DFT results

lithium azide in R-3m | DFT-r2SCAN | volume per atom 10.8 Å³/atom
Lu2RhNi3 in R-3m | DFT-r2SCAN | lowest Γ-point phonon frequency excluding acoustic modes (imaginary reported as negative) 97.36 cm⁻¹
LaCoIn5 in P4/mmm | AM05 | calculated energy gap 0.00 eV
V2MoSi2 in P4/mbm | DFT-PBEsol | E_form -0.49 eV per atom
ordered Hf0.5Zr1.5Pt in P4mm | DFT-HSE06 | single-crystal elastic constant C33 170.9 GPa | single-crystal elastic constant C44 77.49 GPa | Poisson's ratio νH in the Hill approximation 0.315 | polycrystalline longitudinal sound velocity 4.448 km s⁻¹ | aggregate shear-wave velocity VS 2.312 km s⁻¹ | θD from elastic constants 285.1 K
Ca3Ag2Zn2P4 in P-3m1 | DFT (LDA) | calculated energy gap 0.00 eV
CuTi2P3 in P-4m2 | DFT-PBEsol | density of states N(E) averaged over approximately EF ± 0.4 eV 0.510 states/eV per atom | frequency of the highest optical mode at Γ in the computed cell 386.7 cm⁻¹
Pb4SnS4Se in R-3m | DFT-PBEsol | calculated energy gap 0.00 eV
cesium hexafluoroaurate(V) in R-3m | PET-MAD-S 1.6 (machine-learned potential) | E_form -1.72 eV per atom
Hf2Mo2CN3 in P4/mmm | DFT-HSE06 | density of states N(E) averaged over approximately EF ± 0.2 eV 0.464 states/eV per atom
BaCu2S2 in P-3m1 | mBEEF | E_form -0.98 eV per atom
MgIn2 in P-62m | PET-OMAD-S (machine-learned potential) | volume per atom 23.8 Å³/atom
barium nickel trioxide in P63mc, +2% (0001) biaxial strain | DFT-r2SCAN (remark: doubtful; without LO-TO splitting) | highest Γ-point phonon frequency 641 cm⁻¹
Ru2CuNi in P4mm | MACE-MPA-0 (machine-learned potential) | B0 208 GPa
SrCaNBr in P-3m1, lattice parameters set to SrCaNI values | DFT-HSE06 | calculated Eg (direct) 2.787 eV
Au3SnBiSb in Cmcm | DFT-PBEsol | B0 87 GPa